{"compound": "diamond(111), with one H on each top C atom, after replacing 18.3 H per nm² by Cl", "system": "0.88 nm² cell", "method": "r2SCAN+rVV10", "remark": "a rebuilt layer, which a real surface needn't reach; from a provisional projection", "initial-state average ICOHP of the back bonds to C left unbroken, for surface C that gains 1 added Cl neighbours [eV]": -10.67, "average back-bond ICOHP to C after surface modification (unbroken bonds, surface C with 1 added Cl) [eV]": -10.72}
{"compound": "SiH2 adsorbed on Si-terminated IrSi(011) (b < a < c) precovered with 15.3 Si nm⁻²", "system": "1.57 nm² cell", "method": "rev-vdW-DF2", "remark": "this method missed its lab check on clean surfaces; the surface itself rearranges; an adsorbed state may be short-lived; the layer is metastable", "adsorption energy penalty vs. the clean surface (positive = weaker binding) [eV]": 0.56}
{"compound": "RuSi (ruthenium monosilicide)", "space_group": "#221", "system": "Al diffusion via vacancies, on Ru's site, paired with a vacancy of Ru", "method": "r²SCAN", "net atomic charge of Al from Bader analysis, lowest-energy state [e]": 2.16, "local magnetic moment on Al in the most stable configuration [μ_B]": 0, "ΔV_rel (ground state) [Å^3]": -2.2, "minimum Al-Si distance in the ground state [Å]": 2.59, "minimum Al-Ru distance in the ground state [Å]": 2.83}
{"compound": "the aqueous cleavage of the Ge-O bond of Ge(SiH3)3-OH (a cluster model of SiGe) by F⁻", "system": "3 further explicit waters, etchant at 1 mol/L, associative path", "method": "ωB97M-V/SMD//B3LYP-D4", "remark": "this method missed its lab check; rough, as its top isn't a saddle", "Gibbs free energy barrier at 25 °C (largest rise from the reactants or any preceding minimum) [kJ mol⁻¹]": 80.2, "base-10 logarithm of the per-bond Eyring rate in s⁻¹ at 25 °C and an etchant concentration of 1 mol L⁻¹": -1.3, "Eyring log(k2/M⁻¹ s⁻¹) per bond at 25 °C and infinite dilution": -1.3}
{"compound": "galena (lead monosulfide)", "system": "O incorporated on the S sublattice (O_S), with the pure elements as reservoirs", "method": "r2SCAN+rVV10 with HSE06 band edges", "remark": "not checked against measurements", "ΔHf (EF = E_VBM + Eg/2) [eV]": -0.42, "defect charge state q (EF at midgap) [e]": 0.00}
{"compound": "Cr adatom on bare NiAl(110)", "method": "rev-vdW-DF2", "remark": "the same calculation in r2SCAN+rVV10 missed its lab check on barriers", "minimum activation energy for surface diffusion by hopping [eV]": 0.292, "hopping barrier in the direction with the second-lowest diffusion barrier [eV]": 0.394}
{"compound": "elemental silicon-I", "system": "complex of Sn on a lattice site and a C interstitial defect (Sn_Si–C_i), net spin 1 μB at charge +1 and 0 μB at charge 0", "method": "HISS", "remark": "this method missed its lab check", "transition level ε(0/1+) measured from the VBM [eV]": 0.50, "transition level ε(0/1+) measured down from the CBM [eV]": 0.92}
{"compound": "elementary step CH3CH2OH* → CH3CHOH* + H* on Ru(0001) precovered with 1.9 cyclopentadienyl groups per nm²", "system": "1.59 nm² cell", "method": "rev-vdW-DF2", "dTS(C-H), breaking bond [Å]": 1.49, "TS imaginary mode frequency with a frozen slab (absolute value) [cm⁻¹]": 946, "Q_ads^TS (Bader, net) [e]": -0.18, "ZPE(TS) − ZPE(reactant state) [eV]": -0.17}
{"compound": "cubic diindium trioxide", "system": "complex of Mg incorporated on the In sublattice and a F interstitial defect (Mg_In–F_i), charge -1, spin 1/2, on the In site with 6 O at a mean 2.18 Å, about C1 symmetry, nucleus: In with 6 O at 2.13 to 2.26 Å, 2.26 Å from the atom with the most spin", "method": "HSE06", "remark": "a lower, rearranged state exists; the isotropic part lacks core polarization", "isotropic part of the ¹¹⁵In hyperfine interaction [MHz]": -72.1, "b(¹¹⁵In) (A∥ = a + 2b) [MHz]": -2.44}
{"compound": "bare tetragonal SrTiO3(001), TiO2-ended", "system": "ordered monolayer of the amine C12H27N (R-NH2 → RNH2*, R = dodecyl)", "method": "optB88-vdW on rev-vdW-DF2 geometries", "remark": "not checked against measurements; a small difference, which magnifies errors", "incremental reaction energy per added molecule (3.30 → 4.95 nm⁻², negative if exothermic) [eV]": -2.2}
{"compound": "one adsorbed Ir atom on an V(110) substrate", "method": "RPBE", "remark": "the same calculation in r2SCAN+rVV10 missed its lab check on metal adatoms; the slab's magnetism may be an artefact", "adsorption energy relative to the free atom (negative = bound) [eV]": -7.413}
{"compound": "V_N near the SiO2/GaN(1-100) interface", "system": "4.4 Å into the GaN from interface 1, at a site bonded to 4 Ga", "method": "HSE06", "remark": "one site in one model; a metastable level; this method missed its lab check", "(+2/+1) charge transition level above the a-SiO2 VBM [eV]": 1.27, "trap depth below the conduction band of amorphous SiO2, +2/+1 transition [eV]": 6.20}
{"compound": "amorphous oxide of In and Ga in the atomic ratio 1:2", "system": "O atom (bonded to 1 In and 2 Ga; 3.38 Å from the defect) at an O vacancy (charge +2; the missing O was bonded to 1 In and 2 Ga; nearest metals Ga at 1.8 Å, In at 2.1 Å, Ga at 2.6 Å, Ga at 3.2 Å and In at 3.3 Å)", "method": "r²SCAN", "remark": "not checked against measurements; a learned potential made the glass; includes a lasting rearrangement of the glass; without the cell's charged background, about 0.2 eV higher per unit of positive charge; with the core hole its sign may differ", "O 1s XPS binding energy shift (initial-state approximation) referenced to the mean of all O sites in the defect-free film [eV]": 0.08, "initial-state oxygen 1s core-electron binding energy minus that of the same atom without the defect [eV]": -0.45}
{"compound": "monoclinic gallium sesquioxide", "system": "C interstitial defect (C_i), charge +1, spin 1/2, about C1 symmetry, nucleus: O with 1 C at 1.40 Å and 2 Ga at 1.93 to 2.10 Å, 1.4 Å from the atom with the most spin", "method": "DD-PBE0 on HSE06 geometries", "remark": "this charge is never the stable one; the sign means little, as η is near 1", "¹⁷O NQCC [MHz]": -6.94}
{"compound": "hexagonal La2O3 (0001), bare before modification, with 1.7 O/nm² substituted by 2 F each", "system": "1.20 nm² cell", "method": "RPBE//r2SCAN+rVV10", "ΔV_vac relative to the unmodified surface, referenced to the bulk-like potential in the slab interior [eV]": 0.22}
{"compound": "missing O atom with 2 H atoms added, near the boundary of amorphous HfO2 on amorphous SiO2", "system": "2.0 Å into the amorphous HfO2 from interface 1", "method": "HSE06", "remark": "one site in one model; this method missed its lab check", "(+2/0) charge transition level above the a-HfO2 VBM [eV]": 3.67}